With DFT-r2SCAN, we obtain for Hf2ZrN (P63/mmc) a volume of 17.5 Å^3/atom.
Calculations on NH$_4$I phase III with BSE on r2SCAN yield a linear dichroism at the N 1s absorption edge of 0.834 Mb and a BSE core-exciton binding energy of the first N K-edge peak of 1.1 eV.